Calculated properties

Calculations on a Ta atom (in C8H24N4Ta; bonded to 4 N, and to Ge of the surface) of the adsorbed product of the step Ge-H* + Ta(NMe2)5 → Ge-Ta(NMe2)4* + HNMe2 on Ge(100)-(2×1), with one H on each dimer atom (coverage 0.78 per nm²) with r2SCAN on r2SCAN+rVV10 geometries (remark: the product may have lower forms; less sure, as electrons probably drifted into a level that the hole pulls down) yield a Ta Bader charge (core-hole state, incl. hole charge) of 2.06 e and an adsorbate's uptake of Bader electrons in response to core ionisation (overstates the charge transfer) of 0.35.
Calculations on an O atom (bonded to 2 In and 1 Ga; 2.57 Å from the defect) at an O vacancy holding one H (charge -1; as H on metal; the missing O was bonded to 1 In, 1 Ga and 2 Zn; nearest metals In at 1.7 Å, Zn at 2.1 Å, Zn at 2.2 Å, Ga at 2.6 Å and Ga at 3.5 Å) in In-Ga-Zn oxide (amorphous, 1:1:2 metal atomic ratio) with r²SCAN (remark: such values missed their lab check; a learned potential made the glass; metals trap two of the electrons, and in HSE06 such forms are almost never as stable as charge +1) yield a NQCC C_Q for ¹⁷O of -5.18 MHz and an electric field gradient asymmetry parameter of 0.54.